- thermal ALD of Pt on Pt(111) from Pt(MeCp)(CH3)3, then O2, then CH3OH, doses: 10 Pa for 2 s then 100 Pa for 10 s then 100 Pa for 10 s, with 5 s purges: a mean-field microkinetic model on rev-vdW-DF2 (worse than guessing on published processes) (remark: this model missed its lab check; depends on steps whose barriers are unknown; the model has no sink for the precursor's carbon, so any that stays limits growth; the precursor may go on decomposing, so the real window may end far lower; the film may be impure) lowest deposition temperature within the ALD window, scanned from 50 to 400 °C 250 °C